TaN (space group P-62m), Ag migration by the interstitial mechanism by RPBE on r²SCAN geometries (remark: not checked against measurements; may not be converged with the cell's size) → transition-state solution energy of Ag, highest saddle, vs. elemental bulk Ag 12.45 eV
Hf (hafnium) (space group P6<sub>3</sub>/mmc), interstitial manganese (Mn<sub>i</sub>) diffusion by r²SCAN (remark: not checked against measurements) → transition-state solution energy of Mn, highest saddle, vs. elemental bulk Mn 2.48 eV